First-principles data

BMe3 adsorbed on Si(100)-(2×1), with one OH and one H on each dimer, and every OH on the same side of the row, coverage 0.85 per nm², intact by ωB97M-V//r2SCAN+rVV10 (remark: not checked against measurements) -> adsorption energy (negative if bound) -0.59 eV
H2S adsorbed on chlorinated α-Al2O3(0001), with 5.1 terminal Cl and 5.1 bridging OH per nm², coverage 0.73 per nm², intact by RPBE-D3//r2SCAN+rVV10 (remark: not checked against measurements) -> adsorption energy (negative if bound) -0.33 eV
hydroxylated monoclinic HfO$_{2}$($\bar{1}$11) with 2.3 terminal OH, 2.3 bridging OH and 2.3 H$_{2}$O per nm², with SiF$_{4}$ adsorbed, coverage 0.76 per nm², intact by HSE06-D3//r2SCAN+rVV10 (remark: not checked against measurements; a bond of the surface opens) -> adsorption energy (negative if bound) -1.93 eV
HF adsorbed on α-quartz SiO2(0001) with 9.7 F per nm², coverage 0.70 per nm², intact by HSE06-D3//r2SCAN+rVV10 (remark: not checked against measurements) -> adsorption energy (negative if bound) -0.23 eV
atomic F adsorbed on bare TiN(111), ending in Ti, coverage 1.08 per nm² by r2SCAN+rVV10 (remark: this method missed its lab check; the slab's magnetism is unchecked; the slab's magnetism is probably much exaggerated) -> adsorption energy (negative if bound) -6.45 eV, adsorption energy (against half a free F2 molecule) -5.59 eV
Hhfac adsorbed on Cu(111), Hhfac: hexafluoroacetylacetone (enol) by RPBE//rev-vdW-DF2 (remark: the same calculation in rev-vdW-DF2 missed its lab check) -> adsorption energy (negative if bound) 0.35 eV, formation energy (against H2O(g), CH4(g), HF(g) and H2(g)) 11.68 eV
SiH$_{2}$I$_{2}$ on a β-Si$_{3}$N$_{4}$(0001) substrate with OH and NH areal densities of 6.0 and 6.0 nm⁻², respectively, coverage 0.67 per nm², intact by RPBE-D3//r2SCAN+rVV10 (remark: not checked against measurements; the surface is metastable, as it has a lower form) -> adsorption energy (negative if bound) -0.47 eV
MoOI$_{2}$ on Mo(110) with 10.7 preadsorbed O atoms per nm², 1.12 nm² cell by RPBE//rev-vdW-DF2 (remark: the same calculation in rev-vdW-DF2 missed its lab check on clean surfaces; the layer rearranges into a higher form than its reference, and a lower one may exist; an adsorbed state may be short-lived; the layer has a lower arrangement that the search missed) -> adsorption energy (negative if bound) -1.60 eV, change in adsorption energy from the clean surface (positive if weaker) 2.58 eV
CH4 adsorbed on Ru(0001), with a full layer of H in fcc hollows, coverage 0.99 per nm², intact by vdW-DF2 (remark: not checked against measurements) -> adsorption energy (negative if bound) -0.13 eV